Calculations on Zn3O2 (I-4m2) with DFT-r2SCAN yield a formation energy of -1.28 eV per atom.
With r2SCAN+U, we obtain for CuCo2O4 (P21/c) a maximum magnetic moment on an individual atom of 0.62 μB, a μ_0M_s of 0.00 T and a ferromagnetic stabilization energy relative to the lowest competing magnetic order of -35 meV per magnetic atom.
With r2SCAN+U, we obtain for MnSi2B2O8 (Pnma) a volume of 10.0 Å³ per atom.
Calculations on IrSe3 (P-1) (no spin) with r2SCAN+rVV10 yield a volume of 20.0 Å³ per atom.
Calculations on B3 silver monobromide with DFT-r2SCAN yield a shear modulus of 2 GPa and a modulus of elasticity of 7 GPa. As measured, AgBr (Fm-3m) has a Young's modulus of 25.3 GPa. As measured, AgBr (rocksalt, Fm-3m) has a shear modulus of 9 GPa.
Calculations on α-GeSe (Pnma) with optB86b-vdW yield a ρ of 5.32 g/cm^3 and an E_hull (compound itself excluded from the hull) of 16 meV/atom. Measurements on it find a density of 5.6 g/cm³ (orthorhombic, 298 K).
With DFT-HSE06, we obtain for Al6TaV3O16 (P-1) a total magnetic moment per atom of 0.00 Bohr magnetons per atom.
With DFT-r2SCAN, we obtain for CoRhGe (Pnma) a total magnetic moment per atom of 0.50 Bohr magnetons per atom.
With r2SCAN+rVV10, we obtain for Zn2TeS (Pca21) a formation energy of -0.72 eV per atom.
With DFT-r2SCAN, we obtain for a (201)-oriented surface of V4MnFe3 (P4/mmm) a surface formation energy of 2.62 J/m².
With r2SCAN with spin-orbit coupling in second variation, we obtain for Hf2ZrTaFe8 (P3m1) an orbital magnetic moment of the most magnetic atom (r2SCAN) of 0.057 μB.
Calculations on Al2GeS (I-42d) with r2SCAN+rVV10 yield a formation energy of -0.50 eV per atom.
Calculations on ScSn2 (I4_1/amd) with DFT-r2SCAN yield a volume of 23.5 Å³ per atom.
Calculations on YCuS2 (Pnma) with DFT-r2SCAN yield a total magnetic moment per atom of 0.00 Bohr magnetons per atom.
Calculations on BaAg2MnO6 (P1) with DFT-r2SCAN yield a formation energy of -1.36 eV per atom.
Calculations on antiperovskite MgCo3C (Pm-3m) with DFT-r2SCAN yield an incompressibility of 182 GPa.
Calculations on the (110) surface of Li2Mn2GaTe5 (C2) with DFT-r2SCAN yield a surface formation energy of 0.33 J/m².
With DFT-r2SCAN, we obtain for BaSiBi2 (C2/c) a total magnetic moment per atom of 0.00 Bohr magnetons per atom.
With r2SCAN+rVV10, we obtain for Y2NbS5 (R-3m) (remark: the magnetic order is undecided) a maximum magnetic moment on an individual atom of 0.70 μB, a μ_0M_s of 0.06 T, a Fermi-level spin polarization magnitude of 100 % and a ferromagnetic stabilization energy relative to the lowest competing magnetic order of 0.0 meV per magnetic atom.
With DFT-r2SCAN, we obtain for Pt2Au2ZrO5 (Pmn2_1) a formation energy of -1.27 eV per atom.
With DFT-r2SCAN, we obtain for BaLa5Ir3 (C2/m) a formation energy of -0.64 eV per atom.
With DFT-r2SCAN, we obtain for Y3Ni6N (P21/m) a ρ of 7.20 g/cm^3, an E_hull (compound itself excluded from the hull) of 84 meV/atom, an E_coh per atom of 5.09 eV per atom and an electronic density of states at the Fermi level N(EF) of 0.64 per eV per atom.
With DFT-r2SCAN, we obtain for Ba2CuSe3 (P4/nmm) a volume of 29.3 Å³ per atom.
Calculations on LaScHfO5 (P2_1) with DFT-r2SCAN yield a ρ of 6.67 g/cm^3, an E_hull (compound itself excluded from the hull) of 61 meV/atom and an E_coh per atom of 7.35 eV per atom.